Calculated properties

We ran r2SCAN+rVV10 on monoclinic Cd2BeTe2I2 (No. 5) and found that its formation energy is -0.5 eV atom⁻¹.
We ran DFT (r2SCAN) on monoclinic Sr2CaMoO6 (No. 14) and found that its formation energy is -2.9 eV atom⁻¹.
When the F(O) defect in triclinic Rb3AlO3 (No. 2) is calculated with a hydrogen-like model (on r2SCAN's band mass) (remark: a hydrogen-like estimate), the deepest defect level from the nearest band edge (HSE06) is 0.11 eV and the HSE06 dopant donor ionization energy EC − ED is 0.11 eV.
We ran DFT (r2SCAN) on hexagonal InRe3N6 (No. 182) (temperature: 300) and found that its lattice thermal conductivity along the most conductive direction at 300 K (BTE, r2SCAN) is 37.82 W/(m·K), its directionally averaged lattice thermal conductivity κl at 300 K for a monoisotopic composition (Peierls–Boltzmann equation, r2SCAN) is 27.78 W/(m·K), its four-phonon contribution to the total scattering rate of heat-carrying phonons at 300 K (BTE, r2SCAN) is 3.0 %, its phonon mean free path at 50% cumulative lattice thermal conductivity at 300 K (BTE, r2SCAN) is 58.9 nm, its lattice thermal conductivity along the a axis at 300 K from the Boltzmann transport equation with r2SCAN is 37.82 W/(m·K) and its b-axis lattice thermal conductivity at 300 K from the Boltzmann transport equation with r2SCAN is 37.82 W/(m·K).
When rhombohedral MgZn4Al6TiO16 (No. 166) is calculated with DFT (r2SCAN), the energy above the lowest-energy combination of other phases is 30 meV per atom.
When TlPd2GaSe4 (P4/nmm) is calculated with hybrid DFT (HSE06), the calculated bandgap energy is 0.7 eV.
When the (20-25) surface of Hf2W3Re (R-3m) is calculated with DFT (r2SCAN), the surface energy is 3.4 J m⁻².
When the (10-1) facet of monoclinic TlIn7Ga16N24 (No. 6) is calculated with DFT (r2SCAN), the surface energy is 1.6 J m⁻².